Calculated properties

When Tl2VBr4 in Pbam is calculated with r2SCAN+U+rVV10, the abs(m_spin) on V (SOC) is 2.58 Bohr magnetons and the total ms (with SOC) is 3.00 μB per formula unit.

We ran r²SCAN on Rb3K2OsO6 in C2/m and found that its abs(m_spin) on Os (SOC) is 0.38 Bohr magnetons and its total ms (with SOC) is 0.93 μB per formula unit.

We ran r2SCAN+U+rVV10 on MnICl in P21/c and found that its abs(m_spin) on Mn (SOC) is 4.49 Bohr magnetons.

We ran r2SCAN+U on RbPu2Cl5 in I4/mcm and found that its abs(m_spin) on Pu (SOC) is 5.29 Bohr magnetons and its total ms (with SOC) is 11.74 μB per formula unit.